r2SCAN meta-GGA gives RuCo2PtSi2 (P4mm) a total magnetic moment per atom of 0.33 Bohr magnetons per atom.
DFT (PBEsol) predicts that the (100) surface of MnZn2N3 (Cmc21) (14.1 Å film) (remark: not the ground state) has a total magnetic moment per atom of 0.29 Bohr magnetons per atom.
rev-vdW-DF2 predicts that MoCo8 (I4/mmm) (remark: doubtful) has a total magnetic moment per atom of 0.95 Bohr magnetons per atom.
r2SCAN meta-GGA predicts that Co2PdNi (I-4m2) has a total magnetic moment per atom of 1.24 Bohr magnetons per atom.
DFT (PBEsol) predicts that IrCo4(101) (I4/m) (t_film = 8.9 Å) has a total magnetic moment per atom of 1.43 Bohr magnetons per atom.
DFT (PBEsol) predicts that Sc2Fe3Al(10-10) (P6_3/mmc) (t_film = 8.6 Å) has a total magnetic moment per atom of 0.75 Bohr magnetons per atom.
DFT-LDA predicts that UFe2Si2 (I4/mmm) has a total magnetic moment per atom of 0.00 Bohr magnetons per atom.
HSE03 predicts that Fe6PdPt3Ni4 (P1) (remark: doubtful: the cells may be in different spin or electronic states, so their differences needn't come from the stated change) has a total magnetic moment per atom of 1.70 Bohr magnetons per atom.
SOGGA predicts that FeCo2(001) (C2/m) (t_film = 7.9 Å) has a total magnetic moment per atom of 2.08 Bohr magnetons per atom.
HSE06 hybrid DFT predicts that FeCr2Se4 (C2/m) (remark: doubtful: the run may have ended in a false, metastable or unconverged electronic or spin state) has a total magnetic moment per atom of 0.86 Bohr magnetons per atom.
DFT (PBEsol) gives the (110) surface of Ti5WMn4 (P4/mmm) (6.3 Å film) a total magnetic moment per atom of 0.43 Bohr magnetons per atom.
PBEsol+SOC predicts that Fe3B (Pnma) has a total magnetic moment per atom of 1.24 Bohr magnetons per atom.
r2SCAN meta-GGA gives CoPtNi3(110) (I4mm) (t_film = 7.3 Å) a total magnetic moment per atom of 0.89 Bohr magnetons per atom.
DFT (PBEsol) predicts that CrRh5 (Cmmm) has a total magnetic moment per atom of 0.12 Bohr magnetons per atom.
HSE06 hybrid DFT predicts that a thin (100)-oriented layer of BaRhPdSb2 (ca. 9 Å thick, in the ordered crystal's own setting, outermost Rh sites occupied by Co) has a total magnetic moment per atom of 0.18 Bohr magnetons per atom.
HSE06 hybrid DFT gives Sc2Co3Ga(10-10) (P6_3/mmc) (t_film = 4.3 Å) a total magnetic moment per atom of 0.71 Bohr magnetons per atom.
LDA+U gives Cs2RbCrF6 (Fm-3m) a total magnetic moment per atom of 0.30 Bohr magnetons per atom.
HSE06 hybrid DFT predicts that Cs2CuMnI3Cl3 (Fmm2) has a total magnetic moment per atom of 0.40 Bohr magnetons per atom.
r2SCAN meta-GGA gives FeCo3Pd2(11-20) (P3m1) (t_film = 7.8 Å) a total magnetic moment per atom of 1.57 Bohr magnetons per atom.
HISS predicts that LiVTiSe4(010) (Cm) (t_film = 6.9 Å) has a total magnetic moment per atom of 0.29 Bohr magnetons per atom.
HISS gives Tl2ReCl2Br4(110) (C2/m) (t_film = 11.5 Å) (remark: not the ground state) a total magnetic moment per atom of 0.33 Bohr magnetons per atom.
DFT (PBEsol) predicts that CrP(100) (I4_1md) (t_film = 9.0 Å) (remark: doubtful) has a total magnetic moment per atom of 0.10 Bohr magnetons per atom.
rVV10 gives an atomically thin sheet of NpSe3 (P2_1/m) (1-layer-thick film) a total magnetic moment per atom of 0.75 Bohr magnetons per atom.
HSE06 hybrid DFT gives a thin (110)-oriented layer of Ta3Nb4Rh (thickness ~9 Å, V replacing the outermost Nb atoms) a total magnetic moment per atom of 0.64 Bohr magnetons per atom.